Calculated properties

According to HSE06, ordered AlSb0.6As0.4 in C2, monoclinic has a formation enthalpy of -0.4 eV per atom.
According to HSE06, MgCd2Zn2O5 in Cc has a formation enthalpy of -1.6 eV per atom.
According to r2SCAN, PbMg2Se3 in P21/m, monoclinic (remark: doubtful: it includes the strain energy of another functional's geometry) has a formation enthalpy of -1.1 eV per atom.
According to PBEsol, La2Ga2In2O in I4/mmm, tetragonal has a formation enthalpy of -0.8 eV per atom.
At the RPA@r2SCAN level, ScZrP2 in P4/mmm, tetragonal shows a formation enthalpy of -1.6 eV per atom.
At the HSE06 level, TiVMn2S8 in P1, triclinic (remark: doubtful: it includes the strain energy of another functional's geometry) shows a formation enthalpy of -0.9 eV per atom.
At the SevenNet-l3i5 (machine-learned potential) level, ordered Ga0.4In0.6N in C2/m, monoclinic shows a formation enthalpy of 0.2 eV per atom.
According to r2SCAN-L, ZrTa2Se4Te2 in P3m1 (remark: doubtful: it includes the strain energy of another functional's geometry) has a formation enthalpy of -0.9 eV per atom.
At the r2SCAN+SOC level, Zr5Zn4Al in P4/mmm shows a formation enthalpy of -0.3 eV per atom.
According to PBEsol, Ca2GdIn9 in I4/mmm, tetragonal has a formation enthalpy of -0.4 eV per atom.
According to SevenNet-0 (machine-learned potential), Zn3TlInSe6 in R3, rhombohedral has a formation enthalpy of -0.5 eV per atom.
According to SCAN, NaPbCoH6 in F-43m, cubic has a formation enthalpy of -0.1 eV per atom.
At the r2SCAN level, Ga6AlSb3As4 in Imm2 shows a formation enthalpy of -0.4 eV per atom.
According to LDA, Ga5ScN6 in Pmm2, orthorhombic (remark: doubtful: it includes the strain energy of another functional's geometry) has a formation enthalpy of -0.9 eV per atom.
According to PBEsol, Ga2In4AsSb5 in Pmm2 has a formation enthalpy of -0.1 eV per atom.
At the rev-vdW-DF2 level, Hf2PtSe6 in R-3, rhombohedral shows a formation enthalpy of -1.0 eV per atom.